Calculated properties

crystal & space group & functional & result \\
\hline
monoclinic Ca3RhBi3 & C2/m, No. 12 & r2SCAN+rVV10 & first-neighbor distance r(Rh–Bi) 2.67 Å; first-neighbor distance r(Ca–Bi) 3.15 Å \\
tetragonal Sc2WMn5B2 & P4/mbm, No. 127 & r2SCAN & first-neighbor distance r(Mn–B) 2.17 Å; first-neighbor distance r(W–Mn) 2.60 Å; first-neighbor distance r(Sc–B) 2.66 Å \\
orthorhombic Na2PuO4 & Pbam, No. 55 & r2SCAN & first-neighbor distance r(Pu–O) 1.88 Å; first-neighbor distance r(Na–O) 2.33 Å \\
orthorhombic Mg14HfNb & Amm2, No. 38 & r2SCAN & d_NN(Mg–Mg) 3.02 Å; first-neighbor distance r(Mg–Nb) 3.02 Å; first-neighbor distance r(Hf–Nb) 3.05 Å \\
trigonal BaMgGa2Al2 & P-3m1, No. 164 & r2SCAN & first-neighbor distance r(Ga–Al) 2.63 Å; first-neighbor distance r(Mg–Al) 2.95 Å; first-neighbor distance r(Ba–Ga) 3.53 Å \\
tetragonal TaV2Mo & P4/mmm, No. 123 & r2SCAN & first-neighbor distance r(V–Mo) 2.65 Å; first-neighbor distance r(Ta–V) 2.74 Å \\
tetragonal BaRhIn6 & P4/mmm, No. 123 & r2SCAN & first-neighbor distance r(Rh–In) 2.79 Å; d_NN(In–In) 2.81 Å; first-neighbor distance r(Ba–In) 3.63 Å \\
cubic La3Cu4Al4 & I-43m, No. 217 & r2SCAN & first-neighbor distance r(Cu–Al) 2.41 Å; first-neighbor distance r(La–Cu) 3.15 Å \\
cubic Cs2TlRhF6 & Fm-3m, No. 225 & r2SCAN & first-neighbor distance r(Rh–F) 1.99 Å; first-neighbor distance r(Tl–F) 2.62 Å; first-neighbor distance r(Cs–F) 3.28 Å \\
AgZn2PuO6 & P1 & r2SCAN+U & first-neighbor distance r(Pu–O) 1.84 Å; first-neighbor distance r(Zn–O) 1.93 Å; first-neighbor distance r(Ag–O) 2.08 Å \\
tetragonal LaRuGa6 & P4/mmm, No. 123 & r2SCAN & d_NN(Ga–Ga) 2.42 Å; first-neighbor distance r(Ru–Ga) 2.54 Å; first-neighbor distance r(La–Ga) 3.27 Å \\
beta1-NiZn & P4/mmm & r2SCAN & first-neighbor distance r(Ni–Zn) 2.47 Å \\